DFT results

formula; space group; system; expt.; method; result
Y2Ra2O5; Pbam; -; -; r2SCAN, averaged at 300 K, over all directions; average hole effective mass 4.53 m₀
4H-SiC; -; (21-30)-oriented surface; SiC (phase not stated): mean surface energy = 2.8 J/m² (ceramic); r2SCAN+rVV10; E_surf 3.4 J m-2